When Zr2Ti (Cmcm) is calculated with r2SCAN, the avg. Bader charge (Zr) is 0.00 e and the avg. Bader charge (Ti) is -0.01 e.